Simulation summary

Ru<sub>3</sub>Co<sub>5</sub> (Pmm2) / DFT-r2SCAN / net magnetic moment μ 1.1 μ_B/atom
Cd4ZnS3Se2 (Cm) / PET-MAD-S 1.6 (machine-learned potential) / V/N 25 Å3/atom
Mo<sub>2</sub>Si<sub>3</sub>C<sub>5</sub> (Imm2) / DFT-r2SCAN / V/N 11 Å3/atom
Zr3Co2PdAl3 (P31m), neutral Pd-on-Zr antisite, 27-atom cell, from the pure elements / DFT-HSE06 (remark: doubtful: it includes the strain energy of another functional's geometry) / energy of formation 1.3 eV
ordered Ba<sub>0.75</sub>Sr<sub>0.25</sub>O<sub>2</sub> (Immm) / SevenNet-l3i5+D3(BJ) (machine-learned potential) (remark: doubtful: the cell and its end members may not have kept one structure) / mixing energy relative to BaO<sub>2</sub> and SrO<sub>2</sub> in the I4/mmm structure 12.11 meV/atom
(1 0 1)-oriented V<sub>5</sub>GaGe<sub>2</sub> surface (I4/mcm), 8.5 Å thick / DFT-r2SCAN / average nearest-neighbor distance 2.469 Å / slab thickness between the outermost nuclei 7.037 Å / closest atom–atom distance 2.371 Å
Y4N2STe2 (C2/m), (010) surface, 7.9 Å film / DFT-HSE06 / calculated direct gap E<sub>g</sub>,dir 2.276 eV
La5Ag4 (C2/m) / DFT-PBEsol / B<sub>0</sub> 47 GPa
WMoNi2 (P4/mmm), Zr substituting for W, 1 in 8 / HSEsol / DOS within ~0.4 eV of E<sub>F</sub> 0.628 states/eV per atom
ullmannite-type IrSbSe / rSCAN / median optical transition energy E<sub>med</sub> 3.829 eV
Sr<sub>2</sub>Zn<sub>5</sub>Sn<sub>3</sub> (P4mm) / DFT-r2SCAN / a 4.478 Å / unit-cell edge length c 11.59 Å
ScI<sub>3</sub> (scandium triiodide), two-dimensional crystal / DFT-PBEsol / VBM depth below vacuum 6.2 eV
TiTaCo<sub>3</sub>Cu (R3m), zirconium replacing titanium (Zr<sub>Ti</sub>), substitution level 1/4 / optB88-vdW (remark: doubtful: it includes the strain energy of another functional's geometry) / substitutional energy -0.1 eV
(1 1 0)-oriented Mg<sub>3</sub>IrAu<sub>2</sub> surface (P4/mmm), 11.0 Å thick / DFT-HSE06 / work function 4.2 eV
(1 0 1)-oriented Ti<sub>4</sub>NbGa<sub>3</sub> surface (I4/mcm), 11.2 Å thick / r2SCAN+D3(BJ)-ATM / calculated band-gap energy 0.0 eV
Ba<sub>2</sub>CuO<sub>4</sub> (I4/mmm) / r2SCAN+D3(BJ)-ATM / calculated band-gap energy 0.0 eV